Calculated properties

PBE predicts that BaSrTi2O6 (Imm2) has a heat of formation of -3.09 eV/atom.

PET-OMat-S (machine-learned potential) gives the (0001) facet of hcp Cu (P63/mmc) (10.6 Å thick film) a surface energy of 1.40 J m-2. As measured, Cu (Fm-3m) has a mean surface energy of 1.7 J/m² (approximate, solid-vapour).

PBEsol predicts that millerite (NiS) (R3m) has an electronic DOS in a window of about ±0.4 eV centered on the Fermi energy of 0.504 states/eV per atom.

PBE predicts that HgPb2SnS4 (P2/m) has a heat of formation of -0.36 eV/atom.

HSE06 predicts that the (100) surface of Cd2Hg3SeTe4 (Imm2) (9.1 Å film) has an electron affinity of 4.01 eV.

PBE gives the (11-20) surface of CaCd2As2 (P-3m1) (4.5 Å film) a theoretical E_g (direct) of 1.060 eV.

PET-OMat-S (machine-learned potential) gives MgLaAuAl (F-43m) a heat of formation of -0.49 eV/atom.

PBE predicts that the (11-20) surface of TaInS2 (P-6m2) (6.7 Å film) has a theoretical band gap of 0.00 eV.